First-principles data

DD-PBE0 on HSE06 geometries run on m-ZrO2, Hf–Ta defect pair (Hf(Zr)–Ta(Zr)), charge 0, spin 1/2, about C1 symmetry, nucleus: Ta with 7 O at 2.01 to 2.24 Å, part of the defect and with the most spin (remark: transition-metal guests' couplings missed their lab check; much of the isotropic part may be the PAW potential's error; the PAW potential made test molecules' isotropic parts too large; the orbital term is left out, and may be large; the isotropic part lacks core polarization) finished: isotropic hyperfine coupling constant of ¹⁸¹Ta = -501 MHz
DD-PBE0 on HSE06 geometries run on zincblende GaAs, substitutional Ta on the Ga site (Ta(Ga)), charge +1, spin 1/2, about D2d symmetry, nucleus: Ta with 4 As at 2.50 Å, part of the defect and with the most spin (remark: transition-metal guests' couplings missed their lab check; much of the isotropic part may be the PAW potential's error; the PAW potential made test molecules' isotropic parts too large; the orbital term is left out, and may be large; the isotropic part lacks core polarization) finished: isotropic hyperfine coupling constant of ¹⁸¹Ta = -169 MHz
PBEsol on HSE06 geometries run on baddeleyite-type HfO2, Al–Ta defect pair (Al(Hf)–Ta(Hf)), charge -1, spin 1/2, about C1 symmetry, nucleus: Ta with 7 O at 2.02 to 2.23 Å, part of the defect and with the most spin (remark: transition-metal guests' couplings missed their lab check; much of the isotropic part may be the PAW potential's error; the PAW potential made test molecules' isotropic parts too large; the orbital term is left out, and may be large; the isotropic part lacks core polarization) finished: isotropic hyperfine coupling constant of ¹⁸¹Ta = -255 MHz
PBEsol on HSE06 geometries run on Hf1 O4 Zr1 in Pc, N–Ta defect pair (N(O)–Ta(Hf)), polar orthorhombic phase, Hf and Zr in alternate (001) planes, charge +1, spin 1/2, on the O site with 2 Hf and 1 Zr at a mean 2.11 Å, about C1 symmetry, nucleus: Ta with 1 N at 2.00 Å and 6 O at 2.01 to 2.17 Å, part of the defect, 2.0 Å from the atom with the most spin (remark: transition-metal guests' couplings missed their lab check; this charge is never the stable one; the PAW potential made test molecules' isotropic parts too large; the isotropic part lacks core polarization) finished: isotropic hyperfine coupling constant of ¹⁸¹Ta = -73.0 MHz